Simulation summary

h-BN (space group P6_3/mmc, hexagonal), Be–Be defect pair (Be_B–Be_B), at the measured lattice, charge +1, spin 3/2, about C1 symmetry, nucleus: B with 3 N at 1.43 to 1.45 Å, 1.43 Å from the atom with the most spin by PBEsol on HSE06 geometries → isotropic ¹¹B hyperfine coupling a -6.33 MHz, axial ¹¹B hyperfine coupling b (A∥ = a + 2b) 1.20 MHz, quadrupole coupling eQVzz/h of ¹¹B 3.56 MHz, net spin on the atom (in its Voronoi cell) 0.010 electrons